Computed values

Within r²SCAN, BaZnAsF [P4/nmm] (-0.8% [100] uniaxial strain) is found to have a volume of 21.3 Å³/atom.